Computed values

* isolated TiO₂(100) slab of 8 cation layers cleaved from bulk anatase (I41/amd), bare: one-shot HSE06 on r2SCAN+rVV10 orbitals and geometries (remark: not checked against measurements; the k-mesh can miss a band edge) ionisation potential averaged over the two faces 8.07 eV
* the gas-phase reaction GaCl2(OPh) → GaCl2 + OPh: a collision-limit estimate on CCSD(T)//PBE0-D3(BJ) (remark: not checked against measurements) log10 of an upper bound on the high-pressure rate constant in s⁻¹ at 200 °C -13.7, log10 of an upper bound on the high-pressure rate constant in s⁻¹ at 300 °C -7.9, log10 of an upper bound on the high-pressure rate constant in s⁻¹ at 400 °C -3.9
* Ru(PF₃)₃ adsorbed on the Ru(0001) surface: optB88-vdW//rev-vdW-DF2 (remark: the same calculation in rev-vdW-DF2 missed its lab check; some starts fell apart, so it may be short-lived) formation energy referenced to solid Ru and gas-phase HF, PH₃ and H₂ -8.04 eV
* amorphous Al2O3 with 7.2 OH per nm², carrying the product of Mo(cht)(CO)3 → Mo(cht)(CO)2* + CO, reaction Mo(cht)(CO)2* + H2 → MoH(CO)2(cht·H)*, 1.11 nm² cell: rev-vdW-DF2//r2SCAN+rVV10 (remark: not checked against measurements; a higher saddle may lie on the way; one patch of a glass that a learned potential made; the slab has a lower form) activation barrier relative to the adsorbed state 1.21 eV, transition-state energy relative to the separated reactants 1.08 eV
* clean C54-TiSi₂(001), O atom (bonded to 2 Si and Ti of the surface) of reacted O2 (split into 2 × O (on Si and Ti)), coverage 0.64 per nm²: PBEsol ΔSCF on r2SCAN+rVV10 geometries (remark: its lab check passed, but had no case like this; the thin slab distorts; the surface is metastable, as it has a lower form; other products may be lower) O 1s BE (vs. E_F, one-point calibration to experiment) 531.54 eV
* the coincidence interface of Al3Sc(111) with two sheets of graphene, matched at 3:16 surface cells, rotated by 30°, graphene strained by 1.8% and 1.8%: r²SCAN (remark: this method missed its lab check; an idealized interface) work of adhesion 0.07 J m⁻²
* AlN (space group #186), wurtzite structure, in compression along [0001], other stresses relaxed: HSE06 on r2SCAN geometries (remark: not checked against measurements) compressive strength of the perfect crystal (estimated at the strain of the r²SCAN stress peak) 18.1 GPa
* the gas-phase reaction ScCl3(NCMe) → ScCl3 + MeCN, NCMe: acetonitrile: a collision-limit estimate on ωB97M-V//PBE0-D3(BJ) (remark: not checked against measurements) log10 of an upper bound on the high-pressure rate constant in s⁻¹ at 200 °C 2.7, log10 of an upper bound on the high-pressure rate constant in s⁻¹ at 300 °C 5.2, log10 of an upper bound on the high-pressure rate constant in s⁻¹ at 400 °C 7.0